Simulation summary

crystal; case; theory; calculated bandgap energy [eV]
NaCl-type BaTe; +2% (001) biaxial strain; HSEsol; 2.23